Relaxed structures from a DFT study of Zn on Si's site near the interface of amorphous SiO2 on amorphous InGaZnO4

They can include metastable forms and reference structures, such as a clean host or a free molecule. Learned potentials proposed many of the starting structures, and made any amorphous part.

A periodic cell (Ga20In20O150Si34Zn21), relaxed in r2SCAN:
245
Lattice="11 0 0 0 11 0 0 0 26.3236" pbc="T T T"
Si 9.308 10.085 0.093
O 7.614 9.982 0.182
O 4.718 10.296 0.175
O 9.759 0.558 0.407
O 6.741 1.914 0.484
O 1.565 7.496 0.533
O 4.637 3.758 0.634
Zn 0.48 5.808 0.578
Ga 6.29 0.176 0.747
Zn 8.855 2.146 0.697
O 2.141 2.526 0.757
O 2.042 10.438 0.833
In 5.428 5.809 0.941
O 9.582 6.039 1.026
O 6.7 7.456 1.178
O 10.014 9.058 1.16
Ga 0.932 8.798 1.891
Zn 3.025 3.925 1.989
In 8.691 7.58 1.971
In 1.896 1.056 2.222
O 9.072 3.301 2.202
O 1.114 4.801 2.204
O 6.093 10.87 2.518
Zn 4.62 9.479 2.621
O 4.342 5.484 2.698
O 2.699 8.536 2.819
Ga 10.716 3.706 2.872
O 10.953 7.561 3.099
O 6.049 2.972 3.172
O 0.731 10.317 3.184
O 3.535 0.006 3.309
O 0.471 2.106 3.341
O 3.194 2.579 3.416
Zn 7.904 2.626 3.555
Zn 3.711 7.092 3.705
O 8.211 8.651 3.692
Ga 5.638 4.64 3.801
O 7.102 5.775 3.887
Zn 0.848 6.004 3.891
Zn 7.464 10.405 3.861
In 5.062 1.322 3.982
Ga 2.28 9.919 4.142
O 5.159 8.348 4.168
O 8.602 0.934 4.261
O 10.363 4.684 4.461
In 10.681 0.709 4.693
Zn 6.863 7.544 4.809
In 10.016 8.297 4.828
O 2.453 6.303 4.928
Ga 2.593 2.31 5.154
O 6.223 0.036 5.272
O 1.792 0.661 5.413
In 8.444 5.091 5.413
O 7.377 3.296 5.544
O 4.87 4.808 5.463
O 2.739 9.147 5.705
O 10.495 9.976 5.836
O 4.304 2.019 5.902
O 8.656 7.094 5.923
Zn 5.057 9.488 5.855
O 1.828 3.747 5.992
O 0.267 7.135 6.147
Ga 3.158 5.05 6.227
O 10.147 2.007 6.299
Zn 10.912 3.799 6.253
In 7.959 1.348 6.372
Ga 1.992 7.652 6.479
Ga 5.671 3.671 6.756
O 6.227 8.073 6.768
O 9.529 4.873 7.307
In 2.132 10.656 7.281
O 3.211 6.545 7.38
Ga 10.064 6.739 7.534
O 4.332 10.341 7.485
O 6.252 2.076 7.61
O 8.112 10.625 7.604
Ga 4.656 1.163 7.685
O 3.957 4.077 7.738
O 6.652 5.025 7.705
Zn 10.038 10.012 7.742
Zn 5.322 6.609 7.806
Ga 7.532 8.855 7.818
O 1.698 8.731 8.155
O 2.909 1.439 8.327
Zn 10.553 1.851 8.269
O 9.245 8.236 8.329
O 0.435 0.151 8.415
O 8.627 2.281 8.479
Ga 8.033 4.097 8.634
Ga 2.647 3.236 8.708
O 0.769 3.38 8.772
O 0.437 6.281 8.807
O 4.539 7.732 9.28
In 2.34 7.106 9.377
Ga 7.118 1.461 9.477
In 4.835 9.768 9.547
O 5.351 0.783 9.6
O 6.842 8.978 9.552
Ga 10.921 4.756 9.684
O 9.057 5.012 9.911
Zn 1.068 9.754 9.947
O 6.917 3.284 10.099
O 3.391 3.189 10.415
O 2.97 10.226 10.463
O 10.292 10.239 10.573
O 3.511 5.9 10.668
Zn 5.167 3.843 10.796
In 8.448 9.37 10.765
In 3.051 1.22 10.898
Ga 4.96 7.009 10.948
O 7.907 0.64 11.011
O 6.252 5.759 10.979
O 1.416 8.121 11.128
O 0.686 5.023 11.331
Ga 8.049 5.798 11.265
O 9.815 2.578 11.415
Ga 10.385 0.82 11.557
O 9.006 7.316 11.621
O 1.149 1.344 11.84
In 7.81 2.703 12.029
Zn 2.522 5.288 12.107
O 4.629 8.401 12.122
In 0.045 6.925 12.255
O 5.704 2.544 12.361
Zn 0.081 3.571 12.58
O 7.402 9.233 12.598
O 8.113 4.707 12.802
O 3.571 1.055 12.944
In 2.606 8.695 12.892
O 9.842 10.855 13.13
Zn 7.822 0.072 13.16
O 3.243 3.948 13.248
O 1.916 6.732 13.397
O 5.873 0.069 13.474
Si 5.062 1.489 13.456
Ga 5.628 9.21 13.514
O 10.427 5.365 13.618
Zn 8.444 8.019 13.647
O 1.883 3.675 13.811
O 10.358 8.323 13.751
O 1.294 10.154 13.82
In 1.708 1.399 13.957
O 8.147 1.801 13.96
Si 10.716 9.861 14.083
O 10.76 2.354 14.152
Si 8.961 5.069 14.196
O 5.815 5.573 14.516
O 3.933 9.204 14.546
O 6.543 8.169 14.751
O 5.051 2.164 14.901
Si 9.347 2.346 14.927
In 4.526 4.086 14.949
Zn 1.419 5.537 14.881
O 8.266 6.397 14.876
O 8.849 3.866 15.238
Si 6.647 6.657 15.312
O 10.224 10.112 15.609
O 2.243 1.685 15.882
O 3.189 5.422 15.897
O 0.139 5.288 16.194
Si 4.011 9.529 16.152
O 9.505 1.542 16.317
O 5.266 10.525 16.328
O 7.794 10.638 16.576
Si 9.371 10.972 16.68
O 2.689 10.232 16.759
O 6.453 6.64 16.923
O 4.332 8.205 17.013
Si 2.43 0.8 17.183
O 4.359 3.675 17.249
Si 6.415 0.097 17.286
Si 3.368 5.003 17.448
O 6.227 1.703 17.467
Si 0.402 5.259 17.735
Si 5.265 7.217 17.883
O 3.695 1.292 18.1
Si 4.886 2.365 18.09
O 1.934 4.724 18.114
O 1.156 0.929 18.165
O 9.899 10.638 18.163
O 4.284 6.006 18.329
O 0.306 6.772 18.36
O 10.367 4.33 18.568
O 6.361 10.486 18.784
Si 10.873 0.583 19.055
O 5.916 7.937 19.189
O 9.979 1.872 19.438
O 5.248 2.898 19.569
O 2.403 7.903 19.556
Si 0.941 7.215 19.755
Si 10.236 3.399 19.865
Si 5.812 9.433 19.861
O 4.237 9.673 20.162
O 0.355 10.878 20.413
O 0.008 8.286 20.528
O 3.085 4.022 20.563
O 0.601 3.391 20.738
O 1.149 5.934 20.709
Si 4.644 3.726 20.803
O 9.011 3.944 20.794
Si 3.223 8.586 20.777
O 5.37 5.167 20.961
Si 1.673 4.493 21.177
Si 0.567 9.583 21.33
O 6.567 9.631 21.27
O 4.016 7.442 21.617
O 2.133 9.345 21.702
Si 5.019 6.272 22.088
O 4.838 2.881 22.159
Si 8.739 3.857 22.377
O 6.441 6.905 22.48
O 7.445 2.944 22.664
O 10.787 9.773 22.712
O 1.839 4.63 22.778
Si 6.672 10.254 22.779
O 6 0.72 22.901
O 8.884 7.953 22.858
O 8.264 10.503 23.029
Si 6.019 2.311 23.096
O 10.096 3.334 23.078
O 8.481 5.324 23.079
O 4.336 5.479 23.349
Si 7.828 6.811 23.262
Si 9.39 9.412 23.393
Si 2.88 5.021 23.934
O 6.034 9.285 23.881
O 5.681 2.741 24.62
Si 10.556 3.402 24.634
O 2.366 6.343 24.741
O 0.733 2.319 24.853
O 2.962 3.684 24.854
O 7.586 6.893 24.872
O 9.644 9.411 24.98
O 2.845 9.086 25.109
O 2.992 0.912 25.177
O 10.909 4.904 25.194
O 9.136 3.157 25.416
Si 2.236 2.355 25.471
In 8.712 5.247 25.7
Si 2.766 7.569 25.728
In 6.222 8.425 25.687
Si 3.132 10.466 25.949
Si 5.924 3.191 26.151
O 4.322 7.275 26.206
O 6.845 4.545 26.278

A periodic cell (Ga20In20O150Si34Zn21, charge -1, net moment 1 μB), relaxed in r2SCAN:
245
Lattice="11 0 0 0 11 0 0 0 26.3236" pbc="T T T"
O 6.874 4.537 0.019
Si 9.309 10.068 0.091
O 4.755 10.308 0.064
O 7.619 9.971 0.181
O 9.764 0.553 0.335
O 6.721 1.889 0.418
O 1.556 7.487 0.526
Zn 8.842 2.134 0.627
O 4.627 3.754 0.568
Zn 0.467 5.79 0.595
O 2.145 2.524 0.728
Ga 6.279 0.158 0.754
O 2.103 10.459 0.815
In 5.419 5.797 0.961
O 9.569 6.035 1.01
O 6.706 7.436 1.15
O 10.004 9.063 1.182
Ga 0.923 8.748 1.93
Zn 2.99 3.904 1.999
In 8.687 7.573 1.97
In 1.899 1.035 2.218
O 9.032 3.228 2.179
O 1.062 4.753 2.202
O 6.066 10.803 2.513
O 4.305 5.421 2.685
Zn 4.612 9.425 2.733
O 2.68 8.497 2.845
Ga 10.667 3.647 2.871
O 10.916 7.512 3.094
O 0.74 10.302 3.138
O 6 2.879 3.155
O 0.44 2.053 3.336
O 3.512 10.965 3.338
O 3.163 2.549 3.434
Zn 7.865 2.53 3.534
Zn 3.668 7.027 3.733
O 8.163 8.582 3.709
Ga 5.566 4.538 3.814
O 7.026 5.667 3.928
Zn 0.774 5.94 3.936
Zn 7.4 10.327 3.924
In 5.033 1.255 4.036
O 5.139 8.243 4.222
Ga 2.236 9.896 4.181
O 8.572 0.846 4.259
O 10.288 4.602 4.458
In 10.65 0.648 4.695
In 9.946 8.214 4.839
O 2.41 6.222 4.913
Zn 6.818 7.44 4.88
Ga 2.578 2.285 5.181
O 6.12 10.92 5.293
O 1.786 0.627 5.423
O 7.297 3.147 5.533
O 4.774 4.653 5.46
In 8.341 4.977 5.469
O 2.753 9.074 5.709
O 10.755 9.836 5.742
O 8.585 7.002 5.913
O 4.269 1.949 5.972
Zn 4.984 9.354 5.968
O 1.803 3.685 6.061
O 0.195 7.017 6.102
Zn 10.88 3.724 6.241
O 10.117 1.928 6.322
Ga 3.122 5.03 6.29
In 7.931 1.296 6.412
Ga 1.897 7.604 6.472
Ga 5.574 3.549 6.787
O 6.21 7.981 6.879
O 8.309 10.428 7.188
O 9.505 4.77 7.282
In 2.091 10.59 7.279
O 2.989 6.471 7.417
Ga 10.029 6.634 7.536
O 6.692 4.882 7.603
Zn 10.155 9.828 7.621
O 4.263 10.253 7.599
O 6.191 1.937 7.7
Ga 4.582 1.06 7.777
O 3.927 4.013 7.805
Ga 7.562 8.858 7.778
O 1.539 8.705 8.102
Zn 10.471 1.765 8.315
Zn 5.714 6.583 8.271
O 9.237 8.155 8.309
O 0.386 0.084 8.421
O 2.84 1.378 8.419
O 8.543 2.174 8.537
Ga 7.992 3.998 8.641
Ga 2.574 3.19 8.718
O 0.709 3.296 8.831
O 0.379 6.208 8.799
In 2.282 7.096 9.367
O 4.4 7.682 9.367
O 6.891 9.339 9.444
Ga 6.936 1.479 9.629
Ga 10.87 4.707 9.691
In 4.798 9.65 9.723
O 5.154 0.755 9.756
O 9.027 4.948 9.864
Zn 0.937 9.747 9.946
O 6.779 3.322 10.094
O 6.452 6.377 10.164
O 3.271 3.172 10.497
O 3.293 5.864 10.727
O 2.882 10.12 10.652
O 10.262 10.387 10.706
In 8.412 9.505 10.819
In 3.054 1.137 10.889
Zn 5.092 3.763 10.963
Ga 7.987 5.97 11.036
O 1.301 8.129 11.008
O 7.785 0.719 11.116
Ga 4.875 6.757 11.113
O 0.576 5.001 11.368
O 9.728 2.626 11.452
O 9.03 7.393 11.552
Ga 10.438 0.93 11.712
Zn 2.481 4.567 11.815
O 1.185 1.529 11.877
O 4.717 8.42 12.042
In 7.753 2.897 12.08
In 0.086 6.976 12.259
O 5.699 2.388 12.358
O 5.18 5.198 12.36
O 7.578 4.956 12.519
Zn 10.764 3.766 12.627
In 2.637 8.87 12.707
O 7.457 9.352 12.67
O 3.587 0.943 12.943
Zn 7.832 0.23 13.248
O 9.853 0.039 13.302
O 1.867 7.028 13.398
Si 5.05 1.418 13.509
Zn 8.445 7.894 13.522
Ga 5.718 9.124 13.508
O 2.551 3.925 13.612
O 10.269 5.448 13.645
O 5.92 0.054 13.687
O 10.298 8.414 13.671
O 1.31 10.215 13.729
In 1.866 1.761 13.934
O 8.213 2.054 14.015
Si 10.763 9.907 14.082
O 10.871 2.599 14.169
In 4.721 4.318 14.335
O 6.665 7.731 14.448
O 4.059 9.145 14.521
Zn 1.903 5.598 14.594
O 4.851 2.323 14.807
Si 9.461 2.467 14.978
Si 9.749 5.367 15.165
O 6.326 5.147 15.259
O 8.639 6.516 15.456
Si 6.962 6.551 15.548
O 9.136 3.947 15.574
O 3.496 5.558 15.683
O 10.344 10.033 15.658
O 2.06 1.83 15.939
O 0.157 5.553 16.055
Si 4.061 9.564 16.098
O 9.665 1.496 16.248
O 5.364 10.487 16.332
O 2.74 10.355 16.577
O 7.884 10.652 16.561
Si 9.473 10.946 16.653
O 6.615 7.091 17.041
Si 2.46 0.869 17.133
O 4.258 8.298 17.081
O 4.422 3.684 17.169
Si 3.589 5.055 17.213
Si 6.5 0.106 17.269
O 6.304 1.712 17.399
Si 0.549 5.413 17.645
O 2.059 4.854 17.759
Si 5.284 7.368 17.908
O 3.775 1.32 17.997
Si 4.958 2.41 17.985
O 4.417 6.033 18.206
O 0.479 6.92 18.241
O 9.953 10.672 18.17
O 1.288 0.851 18.253
O 10.519 4.465 18.451
O 6.436 10.526 18.785
Si 10.923 0.627 19.045
O 10.076 1.989 19.284
O 5.81 8.027 19.305
O 5.324 2.934 19.485
O 2.522 8.057 19.534
Si 10.32 3.502 19.748
Si 1.079 7.333 19.677
Si 5.851 9.545 19.909
O 4.302 9.856 20.293
O 3.128 4.012 20.462
O 1.285 5.989 20.537
O 0.096 8.347 20.462
O 0.256 10.972 20.479
O 0.653 3.482 20.655
Si 4.699 3.757 20.708
O 9.093 4.031 20.683
Si 3.284 8.723 20.808
O 5.345 5.236 20.899
Si 1.755 4.555 21.09
Si 0.574 9.647 21.325
O 6.67 9.724 21.282
O 4.009 7.526 21.642
O 2.146 9.46 21.689
Si 5.015 6.326 22.049
O 4.905 2.922 22.075
Si 8.791 3.911 22.271
O 6.444 6.947 22.423
O 7.507 2.974 22.524
O 1.887 4.725 22.686
O 10.814 9.735 22.725
O 8.874 7.985 22.832
Si 6.733 10.312 22.806
O 6.058 0.777 22.927
Si 6.084 2.377 23.032
O 10.131 3.391 23.009
O 8.495 5.365 22.967
O 8.322 10.552 23.088
Si 7.824 6.831 23.215
O 4.357 5.516 23.314
Si 9.411 9.412 23.414
Si 2.901 5.051 23.894
O 6.085 9.308 23.866
O 5.773 2.872 24.542
Si 10.551 3.428 24.584
O 2.376 6.351 24.724
O 0.726 2.344 24.818
O 2.949 3.689 24.779
O 7.565 6.867 24.823
O 9.66 9.349 24.998
O 2.988 0.925 25.127
O 2.843 9.085 25.091
O 10.896 4.923 25.167
O 9.122 3.165 25.343
Si 2.233 2.366 25.439
In 8.701 5.255 25.684
Si 2.763 7.574 25.726
In 6.208 8.431 25.679
Si 3.156 10.481 25.91
Si 5.939 3.204 26.118
O 4.316 7.275 26.209

A periodic cell (Ga20In20O150Si34Zn21, charge +1, net moment 1 μB), relaxed in HSE06:
245
Lattice="11 0 0 0 11 0 0 0 26.3236" pbc="T T T"
O 6.879 4.552 0.018
Si 9.342 10.094 0.078
O 4.742 10.313 0.088
O 7.649 9.973 0.169
O 9.783 0.557 0.433
O 6.726 1.895 0.438
O 1.579 7.485 0.533
Zn 8.851 2.147 0.566
O 4.654 3.758 0.602
Zn 0.456 5.81 0.571
Ga 6.288 0.149 0.724
O 2.16 2.484 0.735
O 2.101 10.418 0.823
In 5.415 5.806 0.932
O 9.553 6.042 1.013
O 6.67 7.465 1.133
O 10.026 9.051 1.145
In 8.651 7.617 1.861
Ga 0.951 8.759 1.879
Zn 3.018 3.871 1.963
In 1.901 1.004 2.198
O 9.09 3.215 2.161
O 1.074 4.732 2.176
O 6.068 10.792 2.495
O 4.341 5.422 2.685
Zn 4.626 9.405 2.71
O 2.748 8.485 2.836
Ga 10.718 3.608 2.852
O 10.996 7.521 3.076
O 0.754 10.274 3.133
O 6.029 2.834 3.214
O 3.514 10.961 3.345
O 0.485 2.028 3.358
Zn 7.882 2.459 3.405
O 3.164 2.555 3.448
O 8.18 8.567 3.643
Zn 3.694 7.01 3.736
Ga 5.569 4.508 3.791
Zn 0.815 5.924 3.841
O 7.032 5.612 3.903
Zn 7.421 10.312 3.862
In 5.039 1.214 4.022
Ga 2.254 9.856 4.141
O 8.565 0.853 4.247
O 5.162 8.239 4.279
O 10.375 4.534 4.481
In 10.645 0.632 4.668
Zn 6.861 7.403 4.819
In 9.963 8.183 4.758
O 2.419 6.151 4.904
Ga 2.551 2.223 5.155
In 8.433 4.939 5.328
O 6.185 10.924 5.295
O 1.742 0.586 5.423
O 4.787 4.59 5.452
O 7.29 3.195 5.658
O 2.646 9.041 5.702
O 10.551 9.85 5.722
O 8.598 6.954 5.808
O 4.242 1.882 5.92
Zn 5.087 9.325 5.989
O 0.189 7.02 6.076
O 10.085 1.89 6.31
O 1.873 3.575 6.264
Zn 10.874 3.676 6.306
Ga 3.169 4.992 6.25
In 7.905 1.262 6.36
Ga 1.896 7.534 6.428
Ga 5.664 3.557 6.759
O 6.244 7.981 7.002
In 2.031 10.504 7.241
O 9.425 4.783 7.266
O 3.062 6.446 7.357
Ga 10.001 6.626 7.469
O 8.194 10.546 7.479
Ga 4.522 0.998 7.626
Zn 10.059 9.841 7.599
O 4.258 10.182 7.572
O 6.127 1.875 7.671
O 6.546 4.907 7.789
O 3.986 3.933 7.867
Ga 7.559 8.875 7.904
O 9.238 8.129 8.246
O 1.56 8.644 8.165
O 2.781 1.276 8.285
Zn 10.365 1.694 8.31
O 0.339 0.031 8.42
Ga 2.404 3.075 8.439
Zn 5.691 6.686 8.426
O 8.486 2.235 8.517
Ga 7.99 4.041 8.597
O 0.366 6.142 8.722
O 0.57 3.268 8.752
In 2.308 6.941 9.259
Ga 6.831 1.511 9.478
O 4.317 7.699 9.528
O 6.871 9.133 9.616
O 5.069 0.701 9.745
Ga 10.798 4.692 9.673
In 4.792 9.635 9.721
Zn 4.877 4.18 9.762
O 8.95 4.949 9.913
Zn 0.922 9.714 9.896
O 6.641 3.307 10.047
O 3.157 3.082 10.23
O 3.458 5.598 10.416
O 6.21 6.166 10.429
In 3.08 1.137 10.743
O 2.804 10.097 10.683
O 10.245 10.262 10.765
O 1.247 7.87 10.949
O 7.689 0.755 10.965
In 8.298 9.643 10.986
Ga 7.857 5.858 11.15
O 0.554 5.059 11.309
Ga 4.659 6.777 11.354
O 9.896 2.564 11.475
Zn 2.515 4.396 11.554
Ga 10.508 0.843 11.712
O 8.858 7.307 11.711
O 1.274 1.273 11.861
In 7.878 2.714 11.867
O 4.818 8.585 12.101
In 10.88 6.867 12.249
O 2.011 7.67 12.201
O 5.737 2.492 12.513
O 7.622 4.679 12.541
Zn 10.991 3.758 12.728
In 2.915 9.521 12.801
O 3.65 0.785 12.886
O 4.43 5.601 12.865
O 7.574 9.444 12.931
O 9.888 0 13.312
O 2.088 3.71 13.271
Si 5.048 1.364 13.483
Ga 5.789 9.098 13.635
Zn 7.914 0.207 13.745
In 5.902 4.428 13.692
O 10.388 5.451 13.704
Zn 8.526 7.89 13.682
O 10.462 8.395 13.658
O 5.94 0.087 13.822
In 1.768 1.641 13.916
O 1.332 10.334 13.939
O 8.193 2.094 14.012
Si 10.783 9.904 14.144
O 10.84 2.487 14.208
Zn 2.99 5.011 14.253
O 4.863 2.607 14.547
O 6.656 7.686 14.529
O 4.086 9.2 14.612
Si 9.438 2.494 15.001
Si 9.844 5.401 15.224
O 8.705 6.581 15.4
O 9.15 3.989 15.541
O 6.446 5.149 15.457
Si 7.047 6.587 15.682
O 10.206 10 15.663
O 2.472 1.744 15.783
O 3.458 5.815 15.784
O 0.102 5.621 16.192
Si 4.076 9.575 16.218
O 9.597 1.502 16.258
O 5.322 10.581 16.387
O 7.827 10.703 16.587
O 2.741 10.312 16.727
Si 9.425 10.963 16.701
Si 2.531 0.892 17.128
O 4.361 3.705 17.13
O 4.384 8.315 17.144
Si 3.594 5.128 17.211
O 6.735 7.127 17.16
Si 6.459 0.173 17.344
O 6.256 1.776 17.418
Si 0.582 5.462 17.72
O 2.09 4.897 17.825
O 1.193 1.034 18.018
Si 4.918 2.498 18.021
Si 5.363 7.362 18
O 3.76 1.367 18.085
O 4.504 6.023 18.232
O 9.958 10.708 18.189
O 0.51 6.959 18.335
O 10.557 4.493 18.516
O 6.419 10.566 18.834
Si 10.968 0.698 18.995
O 10.091 2.013 19.323
O 5.86 8.051 19.383
O 5.318 3.046 19.49
O 2.555 8.05 19.645
Si 10.34 3.527 19.791
Si 1.094 7.359 19.771
Si 5.864 9.572 19.97
O 0.482 0.013 20.351
O 4.319 9.868 20.358
O 3.131 4.085 20.498
O 0.121 8.409 20.515
O 0.666 3.492 20.704
Si 4.698 3.839 20.735
O 9.096 4.051 20.701
O 1.25 6.022 20.652
Si 3.305 8.746 20.905
O 5.354 5.305 20.951
Si 1.75 4.578 21.141
Si 0.627 9.732 21.311
O 6.703 9.77 21.321
O 4.04 7.578 21.76
O 2.165 9.495 21.772
O 4.915 2.978 22.082
Si 5.038 6.365 22.125
Si 8.801 3.954 22.285
O 6.47 6.979 22.503
O 7.506 3.045 22.566
O 10.768 9.935 22.64
O 1.904 4.697 22.738
O 8.909 8.064 22.847
Si 6.722 10.369 22.836
O 6.046 0.831 22.921
Si 6.085 2.425 23.037
O 10.138 3.412 23.01
O 8.55 5.421 22.98
Si 7.886 6.886 23.228
O 8.293 10.617 23.16
O 4.377 5.528 23.372
Si 9.432 9.511 23.396
Si 2.922 5.036 23.926
O 6.046 9.38 23.893
O 5.769 2.879 24.561
Si 10.561 3.449 24.573
O 0.723 2.361 24.837
O 2.968 3.676 24.82
O 2.377 6.324 24.76
O 7.642 6.921 24.843
O 9.746 9.452 24.971
O 2.963 0.902 25.133
O 2.847 9.073 25.09
O 10.886 4.937 25.172
O 9.125 3.19 25.324
Si 2.232 2.35 25.439
In 6.215 8.43 25.64
In 8.71 5.266 25.667
Si 2.774 7.566 25.72
Si 3.152 10.464 25.906
Si 5.952 3.212 26.124
O 4.328 7.275 26.196

A periodic cell (Ga20In20O150Si34Zn21, charge +1, net moment 1 μB), relaxed in HSE06:
245
Lattice="11 0 0 0 11 0 0 0 26.3236" pbc="T T T"
O 6.91 4.523 0.012
Si 9.357 10.073 0.074
O 4.775 10.29 0.06
O 7.667 9.947 0.189
O 9.809 0.539 0.401
O 6.754 1.866 0.449
Zn 8.873 2.127 0.543
O 1.589 7.463 0.527
O 4.686 3.721 0.579
Zn 0.46 5.787 0.571
Ga 6.303 0.123 0.743
O 2.177 2.484 0.739
O 2.135 10.421 0.828
In 5.425 5.768 0.921
O 9.557 6.028 0.987
O 6.678 7.43 1.113
O 10.049 9.038 1.143
In 8.658 7.607 1.83
Ga 0.95 8.728 1.89
Zn 2.998 3.857 1.988
In 1.893 0.994 2.205
O 9.067 3.182 2.154
O 1.045 4.708 2.192
O 6.054 10.768 2.509
O 4.311 5.383 2.666
Zn 4.615 9.389 2.727
O 2.737 8.467 2.833
Ga 10.689 3.581 2.858
O 10.979 7.495 3.076
O 0.754 10.254 3.139
O 5.988 2.79 3.241
O 0.448 1.993 3.348
Zn 7.847 2.416 3.377
O 3.499 10.951 3.358
O 3.133 2.55 3.494
O 8.164 8.555 3.608
Zn 3.671 6.98 3.723
Ga 5.514 4.467 3.801
O 6.988 5.557 3.879
Zn 0.775 5.895 3.868
Zn 7.39 10.288 3.896
In 5.01 1.182 4.08
Ga 2.247 9.837 4.148
O 8.529 0.837 4.277
O 5.143 8.2 4.275
O 10.333 4.495 4.491
In 10.621 0.618 4.685
Zn 6.839 7.377 4.738
In 9.921 8.154 4.75
O 2.397 6.148 4.909
Ga 2.534 2.224 5.208
In 8.384 4.907 5.319
O 6.135 10.866 5.324
O 1.716 0.585 5.463
O 4.736 4.571 5.47
O 7.242 3.164 5.676
O 2.708 9.032 5.692
O 10.532 9.821 5.705
O 8.522 6.931 5.773
O 4.215 1.861 5.991
Zn 5 9.294 6.026
O 0.136 6.968 6.051
O 10.063 1.867 6.344
O 1.831 3.579 6.298
Zn 10.83 3.661 6.333
Ga 3.123 5.003 6.288
In 7.885 1.254 6.399
Ga 1.852 7.539 6.397
Ga 5.623 3.51 6.755
O 6.176 8.009 7.065
O 9.354 4.77 7.266
In 2.009 10.518 7.276
O 2.953 6.436 7.406
Ga 9.943 6.603 7.466
O 8.202 10.538 7.495
Zn 10.062 9.776 7.586
O 6.105 1.857 7.715
O 4.191 10.183 7.674
Ga 4.478 1.008 7.758
O 6.491 4.862 7.817
O 3.945 3.905 7.886
Ga 7.499 8.908 7.949
O 1.432 8.641 7.99
O 9.165 8.104 8.23
O 2.725 1.314 8.396
Zn 10.325 1.661 8.354
Zn 5.691 6.657 8.39
Ga 2.35 3.116 8.502
O 0.303 10.998 8.459
O 8.457 2.238 8.557
Ga 7.979 4.053 8.635
O 0.282 6.104 8.725
O 0.521 3.253 8.808
In 2.08 7.09 9.269
Ga 6.808 1.548 9.538
O 4.218 7.654 9.542
Zn 4.893 4.133 9.68
O 6.782 9.231 9.653
O 5.006 0.772 9.791
Ga 10.792 4.682 9.753
In 4.708 9.674 9.825
O 8.944 4.952 9.966
Zn 0.738 9.769 9.99
O 6.617 3.35 10.079
O 3.493 5.702 10.223
O 3.136 3.23 10.327
O 6.283 6.277 10.353
In 3.015 1.222 10.846
O 2.802 10.163 10.773
O 10.099 10.472 10.797
O 1.157 8.104 10.858
In 8.204 9.755 11.046
O 7.578 0.842 11.072
Ga 7.883 5.92 11.201
O 0.686 5.048 11.344
Ga 4.782 6.81 11.301
O 9.726 2.687 11.506
Zn 2.651 4.561 11.702
O 8.896 7.373 11.686
Ga 10.398 0.995 11.788
O 1.166 1.494 11.88
In 7.712 2.842 11.987
O 4.764 8.565 12.062
In 0.06 7.034 12.262
O 5.646 2.641 12.61
O 7.405 4.825 12.598
Zn 10.79 3.864 12.662
O 4.299 5.585 12.663
In 2.659 9.119 12.697
O 3.557 1.033 12.939
O 7.501 9.509 12.986
O 1.918 7.288 13.249
O 9.838 0.129 13.402
Si 4.98 1.469 13.539
O 2.217 3.888 13.502
O 10.296 5.536 13.616
Zn 8.483 7.894 13.593
O 10.35 8.513 13.64
Ga 5.718 9.145 13.623
O 5.849 0.158 13.801
O 1.299 10.355 13.803
Zn 7.834 0.273 13.867
In 5.639 4.572 13.897
In 1.721 1.589 13.964
O 8.196 2.17 14.07
Si 10.753 9.977 14.136
O 10.87 2.634 14.171
Zn 2.787 6.03 14.215
O 6.584 7.618 14.427
O 4.049 9.167 14.568
O 4.915 2.639 14.69
Si 9.468 2.585 15.009
Si 9.856 5.496 15.17
O 8.747 6.696 15.39
O 6.615 5.149 15.523
O 3.888 5.441 15.517
O 9.212 4.078 15.562
Si 7.096 6.641 15.648
O 10.357 10.084 15.707
O 2.385 1.715 15.847
O 0.157 5.717 16.093
O 9.676 1.573 16.246
Si 4.07 9.511 16.176
O 5.384 10.43 16.37
O 7.891 10.737 16.438
Si 9.483 0.029 16.674
O 2.758 10.272 16.697
Si 3.762 4.994 17.051
O 6.758 7.272 17.087
O 4.302 8.211 17.083
Si 2.525 0.828 17.16
O 4.432 3.546 17.157
Si 6.527 0.063 17.293
O 6.291 1.65 17.446
O 2.205 4.951 17.542
Si 0.685 5.488 17.601
Si 5.37 7.336 17.929
O 1.22 0.923 18.1
O 3.785 1.252 18.108
Si 4.963 2.36 18.07
O 4.626 5.921 18.081
O 9.89 10.76 18.198
O 0.638 6.96 18.271
O 10.71 4.5 18.445
O 6.57 10.412 18.762
Si 10.937 0.69 19.028
O 10.12 2.056 19.289
O 5.821 7.978 19.351
O 5.372 2.938 19.524
O 2.651 8.055 19.6
Si 10.407 3.568 19.739
Si 1.201 7.346 19.718
Si 5.94 9.5 19.931
O 4.412 9.875 20.323
O 0.366 0.002 20.411
O 3.167 3.993 20.453
O 0.212 8.375 20.473
O 1.373 6 20.578
O 0.704 3.493 20.685
Si 4.734 3.783 20.73
O 9.17 4.111 20.658
O 5.337 5.277 20.915
Si 3.379 8.764 20.865
Si 1.816 4.553 21.108
Si 0.664 9.699 21.303
O 6.778 9.701 21.282
O 4.081 7.588 21.742
O 2.23 9.54 21.694
O 4.954 2.966 22.101
Si 5.059 6.351 22.091
Si 8.854 3.951 22.239
O 6.507 6.942 22.442
O 7.558 3.028 22.49
O 1.963 4.693 22.702
O 10.866 9.804 22.681
O 8.94 8.02 22.834
Si 6.803 10.335 22.788
O 6.132 0.802 22.855
Si 6.156 2.396 23.008
O 10.18 3.401 22.983
O 8.577 5.393 22.975
O 8.382 10.586 23.089
Si 7.9 6.857 23.208
O 4.411 5.532 23.358
Si 9.482 9.454 23.387
Si 2.957 5.034 23.912
O 6.137 9.359 23.864
O 5.86 2.83 24.543
Si 10.588 3.434 24.552
O 2.395 6.322 24.736
O 0.757 2.355 24.827
O 2.995 3.676 24.811
O 7.633 6.89 24.817
O 9.737 9.407 24.973
O 2.996 0.902 25.139
O 2.86 9.065 25.094
O 10.907 4.922 25.157
O 9.152 3.166 25.296
Si 2.262 2.351 25.44
In 8.725 5.245 25.636
In 6.222 8.415 25.627
Si 2.785 7.553 25.715
Si 3.177 10.458 25.907
Si 5.991 3.179 26.111
O 4.338 7.253 26.191
